Computed values

CsAgGeF6 (P312) / r2SCAN+rVV10 / crystallographic density Dx 4.05 g/cm^3 / decomposition energy (negative if stable) 46 meV/atom / crystal binding energy relative to isolated atoms 4.01 eV atom⁻¹
Sc2RuSi2 (C2/m) / r²SCAN / rigidity modulus 76 GPa / elastic modulus 190 GPa
Sc5P4Se (I4/m) / r²SCAN / volume 19.1 Å³/atom
alpha-Ce3Al / r²SCAN / crystallographic density Dx 7.03 g/cm^3 / decomposition energy (negative if stable) 17 meV/atom / crystal binding energy relative to isolated atoms 4.09 eV atom⁻¹ / N(EF) 1.79 per eV per atom; vs observed: density 6.342 g/cm³ (hexagonal, X-ray density)
Sr3OsO7 (P4/mbm) / r²SCAN / magnetic moment per atom 0.00 μB/atom
(310) Sc3TaRu4 surface (Im-3m) / r²SCAN / surface formation energy 2.56 J/m^2
(110) SrWN3 surface (P2_1/c) / r2SCAN+rVV10 (remark: perhaps lowered by a distortion) / surface formation energy 1.05 J/m^2
In5P3S3 (Pmm2) / r2SCAN+rVV10 / ΔHf -0.50 eV atom⁻¹